C8H10N2 (space group P21/c) | HISS | theoretical energy band gap: 8.4 eV
Al3GaP4S12Se4 (space group P1), +0.5% biaxial strain in the (001) plane | HSE06 | theoretical energy band gap: 3.1 eV
C5H10N2O2 (space group C2/c) | HSE06+D3 | theoretical energy band gap: 6.8 eV
Be3Cd2S3Se2 (space group Imm2) | PBEsol | theoretical energy band gap: 1.7 eV
Sn3Te4 (space group C2/m) | WC | theoretical energy band gap: 0.0 eV
C7H5Br2NO2 (space group P-1) | r2SCAN+D3(BJ) | theoretical energy band gap: 2.9 eV
PdPt4 (space group C2/m), at 12 GPa | HSE06 | theoretical energy band gap: 0.0 eV
As7B6Sc (space group R3) | evGW@r2SCAN | theoretical energy band gap: 1.9 eV